Calculations on TiV5Mn4 (P4/mmm) with GGA-PBEsol yield an E_form of -0.25 eV/atom.
With GGA-PBEsol, we obtain for trigonal SrCaZn₂Si₂ (P3̄m1, No. 164) an E_form of -0.47 eV/atom.
Calculations on rhombohedral Nb₃C₂ (R3̄c, No. 167) with GGA-PBEsol yield an E_form of -0.61 eV/atom.
Calculations on monoclinic Sn₂SiGeN₄ (Cm, No. 8) with r²SCAN yield an E_form of -0.25 eV/atom.
Calculations on monoclinic Ta₅Pt (C2/m, No. 12) with r²SCAN yield an E_form of -0.29 eV/atom.
With HSE, we obtain for tetragonal InGa₂Al₂P₅ (I4̄m2, No. 119) an E_form of -0.55 eV/atom.
Calculations on tetragonal BaCuAlSi₂ (I4̄m2, No. 119) with PET-MAD-S 1.6 (machine-learned potential) yield an E_form of -0.34 eV/atom.
Calculations on monoclinic Pb₁₂S₁₀TeSe (C2/m, No. 12) with PET-OMAD-S (machine-learned potential) yield an E_form of -0.52 eV/atom.
With HSE, we obtain for monoclinic Y₂Sc₃SiTe₅ (C2/m, No. 12) (remark: doubtful: it includes the strain energy of another functional's geometry) an E_form of -1.39 eV/atom.
With r²SCAN, we obtain for tetragonal LaAu₂GaSi (P4/nmm, No. 129) an E_form of -0.76 eV/atom.
Calculations on orthorhombic BaSe₃ (Cmcm, No. 63) with GGA-PBEsol yield an E_form of -1.00 eV/atom.
With GGA-PBEsol, we obtain for tetragonal CaZn₄Al₂ (I4/mmm, No. 139) an E_form of -0.14 eV/atom.
Calculations on tetragonal AgIn₂Sn₂ (I4mm, No. 107) with GGA-PBEsol yield an E_form of 0.00 eV/atom.
Calculations on a sheet of V2CdBr6 (C2/m) (1 layer) with rVV10 (remark: not the ground state) yield an E_form of -1.03 eV/atom.
With SevenNet-l3i5+D3(BJ) (machine-learned potential), we obtain for triclinic In₄Al₄AsP₅Sb₂ (P1, No. 1) an E_form of -0.28 eV/atom.
Calculations on Sr2PdAg (P4/mmm) with HSE (remark: doubtful: it includes the strain energy of another functional's geometry) yield an E_form of -0.44 eV/atom.